{"formula": "Pt5PdTe12", "sg": "C2/m", "xc": "LDA", "average DOS within approximately ±0.4 eV of the Fermi level [states/eV per atom]": 0.381}
{"formula": "Ba4Sn2As5", "sg": "P2/m", "xc": "HISS", "theoretical Eg [eV]": 0.00}